Relaxed structures from a DFT study of MoO2Cl2 adsorbed on Ge(110), with one H on each top Ge atom

They can include metastable forms and reference structures, such as a clean host or a free molecule. Learned potentials proposed many of the starting structures, and made any amorphous part.

A slab (Cl2Ge60H24MoO2), relaxed in r2SCAN+rVV10 with the first 24 atoms held:
89
Lattice="11.9997 0 0 0 11.3135 0 0 0 31" pbc="T T F"
H 2 0.518 5
H 6 0.518 5
H 10 0.518 5
H 0 3.724 5
H 4 3.724 5
H 8 3.724 5
H 2 6.175 5
H 6 6.175 5
H 10 6.175 5
H 0 9.381 5
H 4 9.381 5
H 8 9.381 5
Ge 2 1.414 6.253
Ge 6 1.414 6.253
Ge 10 1.414 6.253
Ge 0 2.828 6.253
Ge 4 2.828 6.253
Ge 8 2.828 6.253
Ge 2 7.071 6.253
Ge 6 7.071 6.253
Ge 10 7.071 6.253
Ge 0 8.485 6.253
Ge 4 8.485 6.253
Ge 8 8.485 6.253
Ge 2 0 8.234
Ge 6 -0.001 8.235
Ge 0.001 4.244 8.235
Ge 4 4.244 8.232
Ge 7.999 4.246 8.231
Ge 2.001 5.656 8.233
Ge 5.999 5.656 8.232
Ge 10.001 5.657 8.235
Ge 0.001 9.899 8.232
Ge 3.999 9.899 8.235
Ge 8 9.898 8.233
Ge 10 11.31 8.226
Ge 2 1.417 10.225
Ge 6 1.417 10.226
Ge 10 1.419 10.206
Ge 0 2.834 10.232
Ge 4 2.832 10.225
Ge 8.001 2.834 10.225
Ge 1.999 7.065 10.229
Ge 5.999 7.068 10.225
Ge 10.002 7.067 10.232
Ge 0.001 8.484 10.224
Ge 3.999 8.484 10.228
Ge 8 8.481 10.224
Ge 2.001 0.004 12.216
Ge 6 0.002 12.217
Ge 4 4.244 12.221
Ge 8.002 4.25 12.219
Ge 11.996 4.234 12.241
Ge 1.997 5.653 12.226
Ge 5.999 5.659 12.221
Ge 10.003 5.665 12.24
Ge 0.004 9.901 12.212
Ge 4 9.902 12.219
Ge 7.997 9.898 12.213
Ge 9.998 11.306 12.183
Ge 9.988 1.427 14.141
Ge 2.007 1.414 14.202
Ge 5.996 1.427 14.194
Ge 0.002 2.789 14.216
Ge 3.997 2.812 14.191
Ge 7.993 2.814 14.189
Ge 1.998 7.093 14.191
Ge 6.004 7.094 14.19
Ge 10.003 7.109 14.211
Ge 0.006 8.489 14.196
Ge 4.001 8.473 14.192
Ge 7.999 8.486 14.196
H 9.941 0.466 15.35
H 2.033 0.506 15.443
H 6.001 0.53 15.447
H 4 3.709 15.445
H 8.015 3.712 15.44
H 1.996 6.2 15.447
H 6.005 6.197 15.444
H 0.03 9.402 15.435
H 4 9.37 15.445
H 7.98 9.396 15.439
H 11.974 3.679 15.473
H 10.004 6.213 15.465
O 10.094 9.917 17.245
O 11.764 0.748 17.274
Cl 8.597 1.465 17.857
Mo 10.385 0.089 17.974
Cl 10.81 11.037 20.151
